Simulation summary

* Ba2As2Se5 in Cc: r2SCAN+rVV10 ⟨V_Bader⟩(Ba) 29.1 Å^3, ⟨V_Bader⟩(As) 21.6 Å^3, ⟨V_Bader⟩(Se) 35.6 Å^3
* tetragonal CuBaTe2S4 in I-42m: r2SCAN ⟨V_Bader⟩(Ba) 25.9 Å^3, ⟨V_Bader⟩(Cu) 13.6 Å^3, ⟨V_Bader⟩(Te) 27.5 Å^3, ⟨V_Bader⟩(S) 25.5 Å^3
* cubic GaRhRuSc in F-43m: r2SCAN ⟨V_Bader⟩(Sc) 9.3 Å^3, ⟨V_Bader⟩(Ru) 18.6 Å^3, ⟨V_Bader⟩(Rh) 18.6 Å^3, ⟨V_Bader⟩(Ga) 12.8 Å^3
* C3H6K2N10O4 in P-1: r2SCAN+rVV10 ⟨V_Bader⟩(K) 19.1 Å^3, ⟨V_Bader⟩(C) 6.0 Å^3, ⟨V_Bader⟩(O) 17.9 Å^3, ⟨V_Bader⟩(N) 13.1 Å^3, ⟨V_Bader⟩(H) 1.9 Å^3
* orthorhombic MnUB4 in Pbam: r2SCAN ⟨V_Bader⟩(U) 16.5 Å^3, ⟨V_Bader⟩(Mn) 9.5 Å^3, ⟨V_Bader⟩(B) 8.0 Å^3
* monoclinic Ni4Zr3As4 in Pm: r2SCAN ⟨V_Bader⟩(Zr) 13.7 Å^3, ⟨V_Bader⟩(Ni) 13.2 Å^3, ⟨V_Bader⟩(As) 20.9 Å^3
* tetragonal Pt2CaSr2 in P4/mbm: r2SCAN ⟨V_Bader⟩(Sr) 20.2 Å^3, ⟨V_Bader⟩(Ca) 20.0 Å^3, ⟨V_Bader⟩(Pt) 36.9 Å^3
* trigonal Pt2RaO6 in P-31m: r2SCAN ⟨V_Bader⟩(Ra) 30.1 Å^3, ⟨V_Bader⟩(Pt) 12.1 Å^3, ⟨V_Bader⟩(O) 14.6 Å^3
* trigonal CrCaKCl6 in P-31c: r2SCAN+U+rVV10 ⟨V_Bader⟩(K) 21.4 Å^3, ⟨V_Bader⟩(Ca) 13.2 Å^3, ⟨V_Bader⟩(Cr) 9.2 Å^3, ⟨V_Bader⟩(Cl) 33.4 Å^3
* tetragonal Ru4MnHf5 in P4/mmm: r2SCAN ⟨V_Bader⟩(Hf) 13.1 Å^3, ⟨V_Bader⟩(Mn) 17.0 Å^3, ⟨V_Bader⟩(Ru) 20.8 Å^3
* trigonal MnBiNaF6 in P-31c: r2SCAN+U ⟨V_Bader⟩(Na) 7.8 Å^3, ⟨V_Bader⟩(Bi) 17.8 Å^3, ⟨V_Bader⟩(Mn) 9.9 Å^3, ⟨V_Bader⟩(F) 16.2 Å^3
* orthorhombic U2Tl2Se5 in Cmce: r2SCAN+rVV10 ⟨V_Bader⟩(Tl) 31.1 Å^3, ⟨V_Bader⟩(U) 20.1 Å^3, ⟨V_Bader⟩(Se) 29.5 Å^3